First-principles data

Ba2InGa3Ge4 (space group P-4m2)
functional: r2SCAN
mean net atomic charge of Ba from Bader analysis: 1.27 e
mean net atomic charge of In from Bader analysis: 0.13 e
mean net atomic charge of Ga from Bader analysis: 0.02 e
mean net atomic charge of Ge from Bader analysis: -0.69 e

C4H8Cl2O (space group C2/c)
functional: r2SCAN+rVV10
electron occupation of the 2p subshell per carbon atom: 2.8
band center ε_2p − E_VBM of occupied C states: -4.85 eV
electron occupation of the 1s subshell per hydrogen atom: 0.6
band center ε_1s − E_VBM of occupied H states: -4.80 eV
electron occupation of the 2p subshell per oxygen atom: 4.6
band center ε_2p − E_VBM of occupied O states: -3.12 eV

SrLaZnRuO6 (space group Pc)
functional: r2SCAN
hull distance: 0.0 meV/atom
crystal binding energy relative to isolated atoms: 5.44 eV/atom
ρ_calc: 6.56 g/cc

FePdO4 (space group I41md, no. 109)
functional: r2SCAN+U
heat of formation: -0.9 eV/atom